Calculated properties

- an O vacancy holding one H in amorphous In-Zn oxide (In:Zn = 1:3), mean over sites: HSE06 + transition-state theory with r2SCAN prefactors (remark: a learned potential made the glass; not checked against measurements; in r2SCAN it would probably ionise first at some sites) log10 rate constant (s⁻¹) at 100 °C for transfer of H from metal to oxygen forming OH, lowest-barrier path, charge state +1 -2.2, log10 rate constant (s⁻¹) at 250 °C for transfer of H from metal to oxygen forming OH, lowest-barrier path, charge state +1 2.1, log10 rate constant (s⁻¹) at 400 °C for transfer of H from metal to oxygen forming OH, lowest-barrier path, charge state +1 4.6
- (H₂)_i in a-InGaO (In:Ga = 1:5), averaged over sites neighbouring voids: HSE06 (relaxed in HSE06) + transition-state theory with r2SCAN prefactors (remark: a learned potential made the glass; not checked against measurements) log10 rate constant (s⁻¹) for the lowest-barrier conversion of H₂ into one metal-bound H and a hydroxyl, q = 0, T = 100 °C 1.7, log10 rate constant (s⁻¹) for the lowest-barrier conversion of H₂ into one metal-bound H and a hydroxyl, q = 0, T = 250 °C 4.7, log10 rate constant (s⁻¹) for the lowest-barrier conversion of H₂ into one metal-bound H and a hydroxyl, q = 0, T = 400 °C 6.4
- O vacancy occupied by two H in amorphous In-Ga-Zn oxide with In:Ga:Zn = 1:4:1, mean value over the sites: DD-PBE0 + transition-state theory with r2SCAN prefactors (remark: a learned potential made the glass; not checked against measurements) common logarithm of the lowest-barrier rate per second for two H on metal sites combining into H₂, q = 0, 100 °C -6.7, common logarithm of the lowest-barrier rate per second for two H on metal sites combining into H₂, q = 0, 250 °C -1.0, common logarithm of the lowest-barrier rate per second for two H on metal sites combining into H₂, q = 0, 400 °C 2.3
- vacant O site in amorphous In–Zn oxide (In:Zn = 2:1), mean value over the sites: HSE06 + transition-state theory with r2SCAN prefactors (remark: a learned potential made the glass; not checked against measurements) log₁₀ Γ_v (Γ_v in s⁻¹), minimum-barrier vacancy hop, charge +2, T = 100 °C 4.5, log₁₀ Γ_v (Γ_v in s⁻¹), minimum-barrier vacancy hop, charge +2, T = 250 °C 7.0, log₁₀ Γ_v (Γ_v in s⁻¹), minimum-barrier vacancy hop, charge +2, T = 400 °C 8.2